Computed values

Cu₄Sr₃RbCl₁₂ (space group R32) by r2SCAN+U+rVV10 -> ρλ along the worst axis 498 ×10⁻¹⁶ Ω m², charge-current spin polarization Pj -100 %